- wurtzite GaN (space group P63mc), Mg on Ga's site next to Zn on Ga's site, charge -1, spin 1/2, about C1 symmetry, nucleus: Ga with 4 N at 1.92 to 1.96 Å, 3.64 Å from the atom with the most spin: HSE (remark: the isotropic part lacks core polarization) principal ⁶⁹Ga hyperfine value (smallest in size) -21.3 MHz, principal ⁶⁹Ga hyperfine value (middle in size) -22.4 MHz, principal ⁶⁹Ga hyperfine value (largest in size) -23.0 MHz